Q: What does r²SCAN give for a neutral Hf vacancy defect (VHf) in HfCrAlC [P-6m2, hexagonal] (32-atom cell)?
A: The average displacement of first-nearest-neighbor atoms away from the defect site is 0.028 Å and the largest host-atom relaxation distance is 0.097 Å.

Q: What does GGA-PBEsol give for a neutral vanadium vacancy defect (Va_V) in Mg₂InVO₆ [R3, rhombohedral] (40-atom cell)?
A: The average displacement of first-nearest-neighbor atoms away from the defect site is 0.392 Å and the largest host-atom relaxation distance is 0.419 Å.

Task: estimate the r²SCAN result for a neutral Ta-on-Mo antisite defect (TaMo) in Ta₂MoSi₂C₅ [P3m1, trigonal] (40-atom cell).
Answer: average displacement of first-nearest-neighbor atoms away from the defect site 0.053 Å and largest host-atom relaxation distance 0.058 Å

Q: What does r²SCAN give for a neutral Ca vacancy defect (VCa) in KCaBr₃ [R-3, rhombohedral] (30-atom cell)?
A: The average displacement of first-nearest-neighbor atoms away from the defect site is 0.072 Å and the largest host-atom relaxation distance is 0.360 Å.

Task: estimate the r²SCAN result for a neutral B vacancy defect (VB) in Y₂Pd₆B [Fm-3m, cubic] (36-atom cell).
Answer: average displacement of first-nearest-neighbor atoms away from the defect site -0.066 Å and largest host-atom relaxation distance 0.066 Å

Q: What does rVV10 give for a neutral S vacancy defect (Va_S) (site 2 of 9) in Hf₄VS₉Te [P3m1, trigonal] (45-atom cell)?
A: The average displacement of first-nearest-neighbor atoms away from the defect site is 0.301 Å and the largest host-atom relaxation distance is 0.324 Å.

Q: What does r²SCAN give for a neutral Ge vacancy defect (VGe) (3-fold site) in GeSe [Cm, monoclinic] (30-atom cell)?
A: The average displacement of first-nearest-neighbor atoms away from the defect site is 0.032 Å and the largest host-atom relaxation distance is 0.875 Å.

Task: estimate the r²SCAN result for a neutral In vacancy defect (VIn) in Y₁₀In₃Te₃ [P-62m, hexagonal] (32-atom cell).
Answer: average displacement of first-nearest-neighbor atoms away from the defect site -0.002 Å and largest host-atom relaxation distance 0.106 Å